Computed values

amorphous phase of In-Ga-Zn-O with 2:3:1 cation stoichiometry, O atom (bonded to 3 In and 1 Ga; 2.41 Å from the defect) at an O vacancy (charge +2; the missing O was bonded to 2 In, 1 Ga and 1 Zn; nearest metals In at 2.1 Å, Ga at 2.2 Å, In at 2.3 Å, Zn at 2.6 Å and In at 3.2 Å); LAK on r²SCAN geometries (remark: such values missed their lab check; a learned potential made the glass); quadrupole coupling C_Q of ¹⁷O: -2.69 MHz
a-InZnO (In:Zn = 2:1), O atom (bonded to 1 In and 3 Zn; 3.76 Å from the defect) at an O vacancy holding one H (charge +1; as H on metal; the missing O was bonded to 3 In and 1 Zn; nearest metals In at 2.0 Å, Zn at 2.2 Å, In at 2.2 Å, In at 2.7 Å and Zn at 3.3 Å); LAK on r²SCAN geometries (remark: such values missed their lab check; a learned potential made the glass; the sign means little, as η is near 1); quadrupole coupling C_Q of ¹⁷O: -0.85 MHz
a-InZnO (In:Zn = 1:2), O atom (bonded to 2 In and 2 Zn; 2.52 Å from the defect) at an O vacancy with one H 2.4 Å away (charge -1; as H on metal; the missing O was bonded to 2 In and 2 Zn; the metals nearest to the vacant site are In at 1.8 Å, Zn at 2.2 Å, In at 2.4 Å, Zn at 2.4 Å and Zn at 3.5 Å); LAK on r²SCAN geometries (remark: such values missed their lab check; a learned potential made the glass; it may ionize in a larger cell; metals trap two of the electrons, and in HSE06 such forms are almost never as stable as charge +1; the sign means little, as η is near 1); quadrupole coupling C_Q of ¹⁷O: 2.36 MHz
amorphous Ga-Zn oxide (Ga:Zn = 5:1), O atom (bonded to 3 Ga; 2.90 Å from the defect) at interstitial H (charge +1; as a hydroxyl; nearest metals Ga at 2.4 Å, Ga at 2.5 Å, Ga at 2.7 Å, Ga at 3.1 Å and Ga at 3.4 Å); LAK on r²SCAN geometries (remark: such values missed their lab check; a learned potential made the glass; includes a lasting rearrangement of the glass); quadrupole coupling C_Q of ¹⁷O: 4.98 MHz
amorphous phase of In-Ga-Zn-O with 2:1:3 cation stoichiometry, O atom (bonded to 1 In and 3 Zn; 3.29 Å from the defect) at an O vacancy holding one H (charge +1; as H on metal; the missing O was bonded to 1 In, 1 Ga and 2 Zn; nearest metals Zn at 1.8 Å, Zn at 1.9 Å, In at 2.2 Å, Ga at 2.3 Å and Zn at 3.4 Å); HSE06 on r²SCAN geometries (remark: such values missed their lab check; a learned potential made the glass); quadrupole coupling C_Q of ¹⁷O: -3.22 MHz
amorphous phase of In-Ga-Zn-O with 1:3:6 cation stoichiometry, O atom (bonded to 2 Ga and 1 Zn; 3.90 Å from the defect) at interstitial H (charge -1; as a hydroxyl; nearest metals Zn at 2.4 Å, Ga at 2.4 Å, Ga at 2.6 Å, Ga at 2.8 Å and Zn at 3.1 Å); r2SCAN (remark: such values missed their lab check; a learned potential made the glass; metals trap two of the electrons, and in HSE06 such forms are almost never as stable as charge +1); quadrupole coupling C_Q of ¹⁷O: 5.30 MHz; field-gradient asymmetry η: 0.82
amorphous phase of In-Ga-Zn-O with 1:4:1 cation stoichiometry, O atom (bonded to 2 In and 1 Ga; 2.57 Å from the defect) at an O vacancy (charge 0; the missing O was bonded to 1 In and 2 Ga; nearest metals In at 1.2 Å, Ga at 1.6 Å, Ga at 3.2 Å, Ga at 3.3 Å and Ga at 3.4 Å); r2SCAN (remark: such values missed their lab check; a learned potential made the glass; includes a lasting rearrangement of the glass); quadrupole coupling C_Q of ¹⁷O: 5.35 MHz; field-gradient asymmetry η: 0.59
amorphous phase of In-Ga-Zn-O with 5:1:3 cation stoichiometry, O atom (bonded to 2 In and 2 Zn; 3.09 Å from the defect) at an O vacancy holding one H (charge -1; as H on metal; the missing O was bonded to 1 In, 1 Ga and 1 Zn; nearest metals Zn at 1.5 Å, In at 2.1 Å, Ga at 2.5 Å, Zn at 3.3 Å and Zn at 3.4 Å); LAK on r²SCAN geometries (remark: such values missed their lab check; a learned potential made the glass; it may ionize in a larger cell; metals trap two of the electrons, and in HSE06 such forms are almost never as stable as charge +1); quadrupole coupling C_Q of ¹⁷O: -0.80 MHz
amorphous InGaZnO$_4$ generated with a cooling rate of 3 K/ps, O atom (bonded to 2 Ga and 1 Zn; 3.79 Å from the defect) at an O vacancy with one H 2.9 Å away (charge -1; as H on metal; the missing O was bonded to 3 In; the metals nearest to the vacant site are In at 1.9 Å, In at 1.9 Å, In at 2.0 Å, Zn at 2.9 Å and Ga at 3.5 Å); LAK on r²SCAN geometries (remark: such values missed their lab check; a learned potential made the glass; metals trap two of the electrons, and in HSE06 such forms are almost never as stable as charge +1; includes a lasting rearrangement of the glass); quadrupole coupling C_Q of ¹⁷O: 2.95 MHz
amorphous In-Ga oxide (In:Ga = 2:1), O atom (bonded to 2 In and 2 Ga at 1.86 to 2.26 Å), defect-free, quenched sample 8; r2SCAN (remark: such values missed their lab check; a learned potential made the glass); quadrupole coupling C_Q of ¹⁷O: -2.42 MHz; field-gradient asymmetry η: 0.63
a-InGaO (In:Ga = 1:1), O atom (bonded to 1 In and 2 Ga; 3.45 Å from the defect) at an O vacancy holding one H (charge -1; as H on metal; the missing O was bonded to 3 In and 1 Ga; nearest metals Ga at 1.7 Å, In at 2.0 Å, In at 2.4 Å, In at 2.7 Å and In at 2.9 Å); r2SCAN (remark: such values missed their lab check; a learned potential made the glass; the structure isn't a minimum in HSE06; it may ionize in a larger cell; metals trap two of the electrons, and in HSE06 such forms are almost never as stable as charge +1; the sign means little, as η is near 1); quadrupole coupling C_Q of ¹⁷O: 4.77 MHz; field-gradient asymmetry η: 0.93
a-InGaO (In:Ga = 3:1), O atom (bonded to 2 In and 1 Ga; to 1 In and 2 Ga without the defect; 2.75 Å from the defect) at an O vacancy holding one H (charge -1; as H on metal; the missing O was bonded to 2 In and 2 Ga; nearest metals Ga at 1.8 Å, In at 2.3 Å, In at 2.6 Å, Ga at 3.4 Å and Ga at 3.5 Å); LAK on r²SCAN geometries (remark: such values missed their lab check; a learned potential made the glass; the structure isn't a minimum in HSE06; it may ionize in a larger cell; metals trap two of the electrons, and in HSE06 such forms are almost never as stable as charge +1; includes a lasting rearrangement of the glass); quadrupole coupling C_Q of ¹⁷O: 5.33 MHz